Calculated properties

* Cr3Si [Pm-3n], -2.4% biaxial strain in the (110) plane: DFT (LDA) DOS near E_F (about ±0.2 eV) 0.620 states/eV per atom, strain energy 23.36 meV/atom, average in-plane stress (σ_xx + σ_yy)/2 (tensile > 0) -14.68 GPa